TaV4W5 (space group P4/mmm); r²SCAN; volume 14.9 Å³ per atom
Ir2VGa (space group P4/mmm); r²SCAN; plasma frequency 4.96 eV; rms Fermi velocity 5.89 ×10⁵ m/s; resistivity times mean free path 13.0 ×10⁻¹⁶ Ω m²; lowest plasma frequency 4.53 eV; highest plasma frequency 5.73 eV; resistivity times mean free path along best axis 10.2 ×10⁻¹⁶ Ω m²